Simulation summary

According to HSE12s, the point defect Ni_Cr in Cr2 Pd1 Te4 (I4₁/amd, tetragonal) (site fraction 1/8) has a net magnetic moment of the simulation cell (spin only) of 20.55 μ_B and a maximum site-projected spin moment of 3.465 μ_B.
According to DFT-r2SCAN, the point defect V_Mn⁰ in Cr1 Mn1 Nb2 (P4/mmm, tetragonal) (32-site supercell, all Δμ = 0 relative to the elemental phases) has an energy of formation of 2.0 eV.
At the DFT-PBEsol level, the (100) surface plane of As1 Ga3 P2 (C2/m, monoclinic) (film 11.8 angstroms in thickness) shows a surface energy γ of 0.8 J m⁻².
According to PET-OMat-S+D3(BJ) (machine-learned potential), KAcSeTe (R3m) has a volume per atom of 36 Å^3/atom.
At the r²SCAN+SOC level, the point defect V_Ir⁰ in Ir1 Mo3 Ta4 (Pmmm, orthorhombic) (supercell size: 32 atoms) shows a DOS near EF (about ±0.4 eV) of 0.578 states/eV per atom.
At the DFT-PBEsol level, the point defect Mn_Ni (next to 1 Ge, 3 Ni, 6 Ru and 4 Si) in Ge2 Ni5 Ru2 Si2 (P3m1, trigonal) (site fraction 1/15) (remark: doubtful) shows a substitution energy E_sub of 0.6 eV.
According to DFT (LDA), SrRh2Ga2 (I4/mmm) (remark: doubtful: it includes the strain energy of another functional's geometry) has an enthalpy of formation of -0.7 eV per atom.
At the AM05 level, the point defect Zrᵢ⁰ in Se4 V1 Zr1 (P2₁, monoclinic) (24-site supercell, all Δμ = 0 relative to the elemental phases) (remark: doubtful: it includes the strain energy of another functional's geometry) shows an energy of formation of -1.7 eV.
According to DFT-r2SCAN, the point defect V_Co⁰ in B1 Co2 La1 P1 (I4mm, tetragonal) (supercell size: 25 atoms) has an average outward relaxation of the first-neighbor shell around the defect of -0.131 Å and a max. displacement of host atoms of 0.269 Å.
At the DFT-r2SCAN level, the (110) surface plane of O1 S1 Zn2 (I4̄2d, tetragonal) (film 5.2 angstroms in thickness) shows an E_vac − E_CBM of 3.9 eV.
According to DFT-r2SCAN, the (110) surface plane of Ir2 Mg1 Ta1 (P4/mmm, tetragonal) (film 4.2 angstroms in thickness) has a DOS near EF (about ±0.2 eV) of 0.649 states/eV per atom.
According to DFT (LDA), the point defect Co_Mg in MgTa₂O₆ (magnesium tantalate) (P4₂/mnm, tetragonal) (site fraction 1/4) (remark: doubtful: it includes the strain energy of another functional's geometry) has a substitution energy E_sub of 5.3 eV.